Computed values

crystal; system; functional; remark; result
dissociation step *CH₂C → *CH₂ + *C on the (110) facet of RuAl terminated by both Al and Ru; -; RPBE//rev-vdW-DF2; not checked against measurements; reaction energy with each species adsorbed separately 0.26 eV
dissociation of adsorbed CH₃CCHC(CH₂)O into adsorbed CH₂C(O)CHC and CH₃ on the Al-terminated Ni₂Al₃(10-11) surface; -; RPBE//rev-vdW-DF2; not checked against measurements; reaction energy with each species adsorbed separately -0.93 eV
reaction N2H4* → 2 NH2* on Ru(0001) precovered with 1.3 chd per nm²; 1.59 nm² cell, chd: 1,3-cyclohexadiene; optB88-vdW//rev-vdW-DF2; "not checked against measurements; the search may have missed a lower arrangement of the layer"; reaction energy with each species adsorbed separately -1.82 eV
the reaction AlH2(CH3)* → AlH(CH3)* + H* on Al/Cu-terminated θ-CuAl2(101); -; r2SCAN+rVV10//rev-vdW-DF2; this method puts whole depositions too far uphill; reaction energy with each species adsorbed separately -0.26 eV
splitting of surface-bound CH₃CH₂CH into surface-bound CH₃CH₂C and one hydrogen adatom on the molybdenum/silicon-terminated (110) face of tetragonal MoSi₂; -; rev-vdW-DF2; not checked against measurements; reaction energy with each species adsorbed separately -0.35 eV
α-cristobalite SiO₂(101) at a hydroxyl coverage of 4.9 nm⁻² (one OH per silanol Si); "reaction O-Si(OEt)3* + NH2 → O-Si(OEt)2(OCHMe)* + NH3 (hydrogen abstraction by a radical; following O-H* + Si(OEt)4 → O-Si(OEt)3* + EtOH; the grafted Si is bonded to one O of the surface), cell area 1.63 nm²"; HSE06-D3(BJ)//r2SCAN+rVV10; not checked against measurements; "net energy change from isolated reactants to isolated products -0.50 eV; reaction energy ΔEr before product desorption, referenced to the separated reactants -0.76 eV; desorption energy of the gas-phase product 0.26 eV"
SiH₂I₂(a) → SiH₂I(a) + I(a) on Si-terminated NbSi₂(10-12) predosed to a coverage of 16.3 F atoms/nm²; supercell area of 1.53 nm²; optB88-vdW//rev-vdW-DF2; "not checked against measurements; the surface itself rearranges; it may split as it lands; the layer rearranges into a higher form than its reference, and a lower one may exist; an adsorbed state may be short-lived; the layer has a lower arrangement that the search missed; may include a further rebuilding of the surface"; reaction energy with each species adsorbed separately 0.81 eV
elementary step CH₃OH* → CH₃O* + H* on CO-covered Mo(110) with 12.5 preadsorbed CO per nm²; supercell area of 1.12 nm²; RPBE//rev-vdW-DF2; not checked against measurements; reaction energy with each species adsorbed separately -0.45 eV
SiH₂F₂(ads) → SiH₂F(ads) + F(ads) on clean Si-terminated ZrSi₂(021), axes c < a < b; -; rev-vdW-DF2; not checked against measurements; reaction energy with each species adsorbed separately -0.85 eV
AlBrI₃* dissociation to AlBrI₂* + I* on the (110) face of Al-terminated D0₂₃ (ZrAl3-type) ZrAl₃; -; RPBE//rev-vdW-DF2; this method puts whole depositions too far uphill; reaction energy with each species adsorbed separately -1.18 eV
the reaction SiH4* + Cl* → SiH3* + HCl* on Ni-terminated δ-Ni2Si(100) (axes b < a < c) precovered with 5.7 Cl per nm²; 1.05 nm² cell; RPBE//rev-vdW-DF2; "not checked against measurements; an adsorbed state may be short-lived"; reaction energy with each species adsorbed separately 0.23 eV
reaction Al(acac)I* → AlI* + acac* on Al/Cu-terminated η2-CuAl(001) (axes b < c < a); acac: acetylacetonate; optB88-vdW//rev-vdW-DF2; this method puts whole depositions too far uphill; reaction energy with each species adsorbed separately 1.05 eV
WO₃ in the amorphous state; reaction W-O + HF → W-F + H-O of one molecule with one W-O bond, at one 1.71 Å bond picked for a low transition state, with the attacked W bonded to 5 O, and the leaving O to 1 W; r2SCAN+rVV10; "this method missed its lab check on reaction energies; a learned potential made the glass; other bonds change too; its cells are open ones, with large voids; the search is unsure in glasses with a metal; the attacked bond doesn't fully break"; product-state energy with the free molecule plus empty glass as the zero of energy (negative = more stable) -1.43 eV
reaction cyclo[C(CH3)N(CH3)SiH2N(CH3)]* → SiH2N(C(CH3)(NCH3))(CH3)* on Ni/Si-terminated NiSi(010) (axes b < a < c); -; RPBE//rev-vdW-DF2; not checked against measurements; reaction energy with each species adsorbed separately -0.06 eV
the reaction CCHCHCC* → CCHCHC* + C* on Ir(100); -; RPBE//rev-vdW-DF2; not checked against measurements; reaction energy with each species adsorbed separately -0.45 eV
clean bixbyite In₂O₃(111); ligand transfer O* + SOF2 → O-SOF* + F*, which hands F to a top In atom (originally bonded to 5 O), 1.78 nm² supercell; HSE06-D3(BJ)//r2SCAN+rVV10; not checked against measurements; energy of the product relative to the separated reactants -0.93 eV
the reaction CH2N* → HCN* + H* on Pt(111); -; optB88-vdW//rev-vdW-DF2; not checked against measurements; reaction energy with each species adsorbed separately 0.15 eV
the reaction CH3C(O)2CHC(CH)O* + O* → CH3C(O)2CHC(C)O* + OH* on Rh(100); -; RPBE//rev-vdW-DF2; not checked against measurements; reaction energy with each species adsorbed separately -0.29 eV
3C-SiC(001) (2×1), H-covered apart from the site; reaction H(g) + CH3* → CH4(g) (abstraction by a radical) at a surface Si atom, with an H-terminated Si neighbour, 1.52 nm² supercell; RPBE//r2SCAN+rVV10; not checked against measurements; "E(separated products) − E(separated reactants) -1.66 eV; energy of the adsorbed products relative to the separated reactants, before desorption -1.61 eV; desorption energy of the gaseous product -0.04 eV"
bare InP(110) surface; reaction As (adatom) + P (top layer) → As (top layer) + P (adatom) (an adatom's exchange into the top layer), 1.47 nm² supercell; rev-vdW-DF2//r2SCAN+rVV10; not checked against measurements; reaction energy, E(products) − E(reactants) 0.13 eV
amorphous LaAlO3; reaction La-O + CH3OH → La-OCH3 + H-O of one molecule with one La-O bond, at one 2.33 Å bond picked as typical, with the attacked La bonded to 7 O, and the leaving O to 1 Al and 2 La at angles of 98° and 131° to the bond; r2SCAN+rVV10; "this method missed its lab check on reaction energies; a learned potential made the glass; other bonds change too; the search is unsure in glasses with a metal; the attacked bond doesn't fully break; includes a lasting rearrangement of the glass"; product-state energy with the free molecule plus empty glass as the zero of energy (negative = more stable) 1.11 eV
step in which adsorbed CH₂CHCO and adsorbed O react to give adsorbed CHCHCO and adsorbed OH on Ni(111); -; optB88-vdW//rev-vdW-DF2; not checked against measurements; reaction energy with each species adsorbed separately 0.06 eV
a-HfO₂ with 6.7 F/nm²; etch step *HfF4 + HCl(g) → *HfF4-Cl + H (on 1 O), where Cl is shared with Hf (HCl splitting its H-Cl bond), initial Hf site coordination: 3 O at 1.96/2.03/2.03 Å + 4 F at 2.16/2.18/2.25/2.43 Å, A_cell = 1.19 nm²; rev-vdW-DF2//r2SCAN+rVV10; "not checked against measurements; one patch of a glass that a learned potential made; one site of one small amorphous model; other bonds change too; the product isn't quite the equation's; the surface is metastable, as it has a lower form"; energy of the product relative to the separated reactants -0.97 eV
H₂O* dissociation to OH* + H* over Si-terminated HfSi(210) (lattice constants b < c < a); -; RPBE//rev-vdW-DF2; not checked against measurements; reaction energy with each species adsorbed separately -0.45 eV
otherwise clean InAs(001)-β2(2×4) surface; reaction Cl* + H* → HCl(g) (recombinative desorption) at a threefold atom at the trench's edge and the dimer atom that it bears (In-Cl and As-H), 2.96 nm² supercell; RPBE//r2SCAN+rVV10; not checked against measurements; "reaction energy to the separated products 0.76 eV; reaction energy to the adsorbed products, before desorption 0.77 eV; desorption energy of the gaseous product -0.01 eV"
hydroxylated hexagonal La₂O₃(0001) (10.0 OH nm⁻²); "reaction O-H* + O-Zr(NMe2)3* → (O)2Zr(NMe2)2* + HNMe2 (later ligand exchange; following O-H* + Zr(NMe2)4 → O-Zr(NMe2)3* + HNMe2; the grafted Zr is bonded to one O and two OH of the surface), 1.20 nm² supercell"; HSE06-D3(BJ)//r2SCAN+rVV10; not checked against measurements; "reaction energy to the separated products 0.21 eV; reaction energy to the adsorbed products, before desorption -0.45 eV; desorption energy of the gaseous product 0.66 eV"
Y₂Si₂O₇ in the amorphous state; reaction Si-O + NH3 → Si-NH2 + H-O of one molecule with one Si-O bond, one reaction site chosen for a low transition state: 1.61 Å bond, attacked Si 4-fold coordinated by O, leaving O linked to 1 Si and 2 Y, making angles of 120° and 130° with the bond; r2SCAN on r2SCAN+rVV10 geometries; "the same calculation in r2SCAN+rVV10 missed its lab check on reaction energies; a learned potential made the glass; other bonds change too; the search is unsure in glasses with a metal; the attacked bond doesn't fully break"; product-state energy with the free molecule plus empty glass as the zero of energy (negative = more stable) 0.65 eV
SiH₃CH₃* → SiH₂CH₃* + H* on Si-terminated Mo₃Si(110) with 17.7 Si/nm² preadsorbed; supercell area of 1.35 nm²; r2SCAN+rVV10//rev-vdW-DF2; "not checked against measurements; the surface itself rearranges; the layer rearranges into a lower form than its reference; the search may have missed a lower arrangement of the layer"; reaction energy with each species adsorbed separately -0.81 eV
fivefold site on the (01-12) surface of GaF₃; ligand transfer F* + GeCl4 → Cl* + GeFCl3, which hands Cl to a top Ga atom (originally bonded to 5 F), 2.01 nm² supercell; r2SCAN+rVV10; "not checked against measurements; the ligand ends on another atom"; "energy of reaction between the separated reactants and the separated products -0.14 eV; product desorption energy 0.69 eV"
the reaction Ti(N(CH3)2)2(NH)Cl* → Ti(N(CH3)2)2(HCl)N* on N/Ti-terminated TiN(100); -; optB88-vdW//rev-vdW-DF2; this method puts whole depositions too far uphill; reaction energy with each species adsorbed separately 2.65 eV
β-Si3N4(0001) with 6.0 NH2 and 6.0 NH per nm²; "etch step (*N)2(*NH)SnF + HCl(g) → (*N)2SnClF···*NH2 (HCl adding across the Sn-N back bond (to *NH); Sn in place of the reacting Si atom), 1.50 nm² cell"; r2SCAN+rVV10; not checked against measurements; energy change on forming the product from the separated reactants -1.39 eV
the reaction Ti(N(CH3)2)2Cl* → Ti(N(CH3)2)Cl* + N(CH3)2* on Si/Ti-terminated Ti5Si3(0001); -; RPBE//rev-vdW-DF2; "this method puts whole depositions too far uphill; the program warned about an electronic state"; reaction energy with each species adsorbed separately 0.14 eV